DFT results

| Compound | System | Theory | Remark | Thermochemical reaction threshold ΔE(0 K) [eV] |
|---|---|---|---|---|
| the gas-phase dissociative ionization e⁻ + MoBr(CO)3 → Mo(CO)3⁺ + Br + 2 e⁻ | - | ωB97M-V//ωB97X-D3(BJ) | not checked against measurements | 10.83 |
| gas-phase electron-impact dissociative ionization e + WOF2 → WOF⁺ + F + 2e | - | ωB97M-V//ωB97X-D3(BJ) | not checked against measurements | 14.99 |
| the gas-phase dissociative ionization e⁻ + Si2H5Cl → SiH2Cl + SiH3⁺ + 2 e⁻ | parent molecule: chlorodisilane | PBE0-D3(BJ)//ωB97X-D3(BJ) | not checked against measurements | 11.37 |
| gas-phase dissociative electron attachment e⁻ + Ru(EtCp)Et(CO)2 → Ru(EtCp)(CO)2⁻ + C2H5 | - | B2GP-PLYP-D3(BJ)//ωB97X-D3(BJ) | not checked against measurements | 0.23 |
| process GaBrI(g) + e⁻ → GaI(g) + Br⁺(g) + 2e⁻ | - | r2SCAN-D4//ωB97X-D3(BJ) | not checked against measurements | 13.72 |
| process POBr3(g) + e⁻ → POBr2(g) + Br⁺(g) + 2e⁻ | - | r2SCAN-D4//ωB97X-D3(BJ) | not checked against measurements | 14.56 |
| PtBr2(CO)⁻ + CO⁺ ion-pair channel of gas-phase PtBr2(CO)2 under electron impact | - | PBE0-D3(BJ)//ωB97X-D3(BJ) | not checked against measurements | 12.65 |
| CF2⁺ + CFI + 2e⁻ fragmentation channel of gas-phase C2F3I under electron impact | parent molecule: trifluoroiodoethylene | PBE0-D3(BJ)//ωB97X-D3(BJ) | - | 15.14 |
| the gas-phase ion-pair formation e⁻ + MoOCl2 → MoCl2⁺ + O⁻ + e⁻ | - | ωB97M-V//ωB97X-D3(BJ) | not checked against measurements | 13.74 |
| the gas-phase dissociative electron attachment e⁻ + V(O)Me3 → VMe3⁻ + O | - | PBE0-D3(BJ)//ωB97X-D3(BJ) | not checked against measurements | 5.28 |
| gas-phase ion-pair formation e⁻ + SnMe3Cl → SnMe3⁺ + Cl⁻ + e⁻ | - | r2SCAN-D4//ωB97X-D3(BJ) | not checked against measurements | 7.05 |
| gas-phase dissociative ionization e⁻ + SnCl3(acac) → SnCl3 + acac⁺ (rearranged) + 2 e⁻ | acac: acetylacetonato | PBE0-D3(BJ)//ωB97X-D3(BJ) | not checked against measurements | 11.33 |